Crystal	Space group	System	Theory	Surface energy per unit area [J/m^2]
HfNbMn₄ (11-22)	P6₃mc, no. 186	-	DFT-PBEsol	3.05
barium cerate (BaCeO₃)	Pnma, no. 62	(101) surface plane	DFT-r2SCAN	0.83
LiCd2InTe4	Pmn21	(100) surface	DFT-r2SCAN	0.27
Pd₂Te (210)	Pnma, no. 62	-	DFT-r2SCAN	0.49
Fe₂UO₆ (10-11)	P-31m, no. 162	-	DFT-r2SCAN	0.97
Pa₂HfO₇ (01-12)	R-3m, no. 166	-	DFT-r2SCAN	0.75
YNi₂ (10-10)	P6₃/mmc, no. 194	spin-restricted	DFT-r2SCAN	1.43
KAgMnTe2	P4/nmm	(103) surface	r2SCAN+rVV10	0.39